{"formula": "TiV2Te6", "sg": "P-1, #2", "xc": "r²SCAN+rVV10", "magnitude of the V spin magnetic moment with spin-orbit coupling [μ_B]": 1.60, "total spin magnetization with SOC [μB per formula unit]": 2.83}
{"formula": "NpPuN3", "sg": "C2/m", "xc": "r2SCAN", "magnitude of the Np spin magnetic moment with spin-orbit coupling [μ_B]": 1.62, "magnitude of the Pu spin magnetic moment with spin-orbit coupling [μ_B]": 3.54, "magnitude of the N spin magnetic moment with spin-orbit coupling [μ_B]": 0.19, "total spin magnetization with SOC [μB per formula unit]": 5.73}
{"formula": "AgHfGe2O7", "sg": "C2, #5", "xc": "r2SCAN", "magnitude of the Ag spin magnetic moment with spin-orbit coupling [μ_B]": 0.46}
{"formula": "Mg2TiTa2O8", "sg": "C2/c", "xc": "r²SCAN+U", "magnitude of the Ti spin magnetic moment with spin-orbit coupling [μ_B]": 1.30}
{"formula": "EuThF6", "sg": "Cmme, #67", "xc": "r2SCAN", "magnitude of the Eu spin magnetic moment with spin-orbit coupling [μ_B]": 6.74, "total spin magnetization with SOC [μB per formula unit]": 6.98}
{"formula": "Hg2TcF6", "sg": "P-1", "xc": "r2SCAN", "magnitude of the Tc spin magnetic moment with spin-orbit coupling [μ_B]": 1.70}
{"formula": "HgCoBr4", "sg": "P-42c", "xc": "r²SCAN+U+rVV10", "magnitude of the Co spin magnetic moment with spin-orbit coupling [μ_B]": 2.60, "total spin magnetization with SOC [μB per formula unit]": 3.00}
{"formula": "PuRhH3", "sg": "Pm-3m, #221", "xc": "r2SCAN", "magnitude of the Pu spin magnetic moment with spin-orbit coupling [μ_B]": 4.65, "total spin magnetization with SOC [μB per formula unit]": 5.39}
{"formula": "K3HgF6", "sg": "P2_1/c, #14", "xc": "r2SCAN", "magnitude of the Hg spin magnetic moment with spin-orbit coupling [μ_B]": 0.34, "total spin magnetization with SOC [μB per formula unit]": 0.97}
{"formula": "Fe4Ir5Zn", "sg": "P4/mmm", "xc": "r2SCAN", "magnitude of the Fe spin magnetic moment with spin-orbit coupling [μ_B]": 3.35}
{"formula": "Tl2YbP2S7", "sg": "C2/m, #12", "xc": "r²SCAN+rVV10", "magnitude of the Yb spin magnetic moment with spin-orbit coupling [μ_B]": 0.61}
{"formula": "Li2Tl2NpS4", "sg": "C2/m", "xc": "r2SCAN", "magnitude of the Np spin magnetic moment with spin-orbit coupling [μ_B]": 2.79, "total spin magnetization with SOC [μB per formula unit]": 2.86}
{"formula": "RbLiU2S5", "sg": "I4/mcm", "xc": "r2SCAN", "magnitude of the U spin magnetic moment with spin-orbit coupling [μ_B]": 1.75}
{"formula": "Ba4BiSbN", "sg": "I4mm, #107", "xc": "r²SCAN+rVV10", "magnitude of the N spin magnetic moment with spin-orbit coupling [μ_B]": 0.64, "total spin magnetization with SOC [μB per formula unit]": 0.68}
{"formula": "KPbPu2Br8", "sg": "P2/m, #10", "xc": "r²SCAN+rVV10", "magnitude of the Pu spin magnetic moment with spin-orbit coupling [μ_B]": 5.02, "total spin magnetization with SOC [μB per formula unit]": 10.70}
{"formula": "Rb3LiPtO4", "sg": "C2/c", "xc": "r2SCAN", "magnitude of the Pt spin magnetic moment with spin-orbit coupling [μ_B]": 0.60}
{"formula": "NiTeO4", "sg": "Imma, #74", "xc": "r²SCAN+U+rVV10", "magnitude of the Ni spin magnetic moment with spin-orbit coupling [μ_B]": 1.68}
{"formula": "K2U2TiS6", "sg": "C2/m", "xc": "r²SCAN+rVV10", "magnitude of the U spin magnetic moment with spin-orbit coupling [μ_B]": 2.01, "magnitude of the Ti spin magnetic moment with spin-orbit coupling [μ_B]": 0.95, "total spin magnetization with SOC [μB per formula unit]": 5.77}
{"formula": "Hf4Co3Ir", "sg": "R-3m, #166", "xc": "r2SCAN", "magnitude of the Co spin magnetic moment with spin-orbit coupling [μ_B]": 1.56, "magnitude of the Ir spin magnetic moment with spin-orbit coupling [μ_B]": 0.22, "total spin magnetization with SOC [μB per formula unit]": 3.87}
{"formula": "TlMnSbI6", "sg": "P312", "xc": "r²SCAN+U+rVV10", "magnitude of the Mn spin magnetic moment with spin-orbit coupling [μ_B]": 4.62}
{"formula": "PuGeI6", "sg": "C2/m, #12", "xc": "r²SCAN+rVV10", "magnitude of the Pu spin magnetic moment with spin-orbit coupling [μ_B]": 4.16}
{"formula": "Sr2MnPt3Ge4", "sg": "P-4m2, #115", "xc": "r2SCAN", "magnitude of the Mn spin magnetic moment with spin-orbit coupling [μ_B]": 3.80, "total spin magnetization with SOC [μB per formula unit]": 3.55}
{"formula": "Na6HgF12", "sg": "R-3", "xc": "r2SCAN", "magnitude of the Hg spin magnetic moment with spin-orbit coupling [μ_B]": 0.57, "total spin magnetization with SOC [μB per formula unit]": 3.97}
{"formula": "Rb3CeU2S6", "sg": "C2/m, #12", "xc": "r²SCAN+rVV10", "magnitude of the Ce spin magnetic moment with spin-orbit coupling [μ_B]": 1.08, "magnitude of the U spin magnetic moment with spin-orbit coupling [μ_B]": 2.41, "total spin magnetization with SOC [μB per formula unit]": 6.76}
{"formula": "Cr2SnTe4", "sg": "Fd-3m", "xc": "r²SCAN+rVV10", "magnitude of the Cr spin magnetic moment with spin-orbit coupling [μ_B]": 3.38, "magnitude of the Te spin magnetic moment with spin-orbit coupling [μ_B]": 0.17, "total spin magnetization with SOC [μB per formula unit]": 6.30}
{"formula": "K3Bi2CrSe6", "sg": "C2/m, #12", "xc": "r²SCAN+rVV10", "magnitude of the Cr spin magnetic moment with spin-orbit coupling [μ_B]": 2.96}
{"formula": "AmZrO3", "sg": "Pnma, #62", "xc": "r2SCAN", "magnitude of the Am spin magnetic moment with spin-orbit coupling [μ_B]": 5.89}
{"formula": "CoPt6Cu", "sg": "P4/mmm", "xc": "r2SCAN", "magnitude of the Co spin magnetic moment with spin-orbit coupling [μ_B]": 2.30}
{"formula": "Na2WCl6", "sg": "P2_1/c, #14", "xc": "r²SCAN+U+rVV10", "magnitude of the W spin magnetic moment with spin-orbit coupling [μ_B]": 1.24}
{"formula": "GaNpSn2Br8", "sg": "P2/m, #10", "xc": "r²SCAN+U", "magnitude of the Np spin magnetic moment with spin-orbit coupling [μ_B]": 3.65, "total spin magnetization with SOC [μB per formula unit]": 3.88}
{"formula": "Fe2NiAu", "sg": "P4mm, #99", "xc": "r2SCAN", "magnitude of the Ni spin magnetic moment with spin-orbit coupling [μ_B]": 0.72, "total spin magnetization with SOC [μB per formula unit]": 6.57}
{"formula": "MgHgNpI6", "sg": "P312, #149", "xc": "r²SCAN+rVV10", "magnitude of the Np spin magnetic moment with spin-orbit coupling [μ_B]": 3.06}